Simulation summary

C6H13Cl2NO2PtS (P-1)
functional: r²SCAN+rVV10 shifted to the HSE06 gap
energy at which direct absorption first reaches 1 per micrometre: 4.83 eV
theoretical blueshift of the absorption onset from the bandgap: 0.31 eV
energy at which direct absorption first reaches 10 per micrometre: 5.45 eV
α at 589 nm (direct transitions only): 0.00 per μm
limiting efficiency of a 0.5-micrometre-thick solar cell based on the direct absorption spectrum: 0.0 %

alpha-Cs2CdI4
functional: r²SCAN+rVV10 shifted to the HSE06 gap
energy at which direct absorption first reaches 1 per micrometre: 3.83 eV
theoretical blueshift of the absorption onset from the bandgap: 0.06 eV
energy at which direct absorption first reaches 10 per micrometre: 4.45 eV
α at 589 nm (direct transitions only): 0.00 per μm
limiting efficiency of a 0.5-micrometre-thick solar cell based on the direct absorption spectrum: 0.2 %

CsRb2SiF7 (#127)
functional: r²SCAN shifted to the HSE06 gap
energy at which direct absorption first reaches 1 per micrometre: 8.17 eV
theoretical blueshift of the absorption onset from the bandgap: 0.38 eV
energy at which direct absorption first reaches 10 per micrometre: 10.10 eV
α at 589 nm (direct transitions only): 0.00 per μm
limiting efficiency of a 0.5-micrometre-thick solar cell based on the direct absorption spectrum: 0.0 %

TlCaLaCl6 (P-31c)
functional: r²SCAN+rVV10 shifted to the HSE06 gap
energy at which direct absorption first reaches 1 per micrometre: 5.66 eV
theoretical blueshift of the absorption onset from the bandgap: 0.36 eV
energy at which direct absorption first reaches 10 per micrometre: 5.91 eV
α at 589 nm (direct transitions only): 0.00 per μm
limiting efficiency of a 0.5-micrometre-thick solar cell based on the direct absorption spectrum: 0.0 %

Li2FeIn(P2O7)2 (#1)
functional: r²SCAN+U shifted to the HSE06 gap
energy at which direct absorption first reaches 1 per micrometre: 4.26 eV
theoretical blueshift of the absorption onset from the bandgap: 0.01 eV
energy at which direct absorption first reaches 10 per micrometre: 4.33 eV
α at 589 nm (direct transitions only): 0.00 per μm
limiting efficiency of a 0.5-micrometre-thick solar cell based on the direct absorption spectrum: 0.0 %

CsRb2I3 (#164)
functional: r²SCAN shifted to the HSE06 gap + SOC
energy at which direct absorption first reaches 1 per micrometre: 4.65 eV
theoretical blueshift of the absorption onset from the bandgap: 0.03 eV
energy at which direct absorption first reaches 10 per micrometre: 5.36 eV
α at 589 nm (direct transitions only): 0.00 per μm
limiting efficiency of a 0.5-micrometre-thick solar cell based on the direct absorption spectrum: 0.0 %

CsPb2F5 (#139)
functional: r²SCAN+rVV10 shifted to the HSE06 gap
energy at which direct absorption first reaches 1 per micrometre: 4.77 eV
theoretical blueshift of the absorption onset from the bandgap: 0.00 eV
energy at which direct absorption first reaches 10 per micrometre: 5.12 eV
α at 589 nm (direct transitions only): 0.00 per μm
limiting efficiency of a 0.5-micrometre-thick solar cell based on the direct absorption spectrum: 0.0 %

Cs2FeGaS4 (#5)
functional: r²SCAN+rVV10 shifted to the HSE06 gap
energy at which direct absorption first reaches 1 per micrometre: 3.00 eV
theoretical blueshift of the absorption onset from the bandgap: 0.04 eV
energy at which direct absorption first reaches 10 per micrometre: 3.40 eV
α at 589 nm (direct transitions only): 0.00 per μm
limiting efficiency of a 0.5-micrometre-thick solar cell based on the direct absorption spectrum: 4.3 %